{"compound": "KAgAlF6 (potassium silver aluminum fluoride)", "space_group": "C2", "method": "r2SCAN shifted to the HSE06 gap", "n(0)": 1.47, "ε_inf": 2.17, "RI at 589 nm": 1.51, "static electronic birefringence": 0.173, "birefringence Δn at 589 nm": 0.216, "energy at which direct absorption first reaches 1 per micrometre [eV]": 2.66}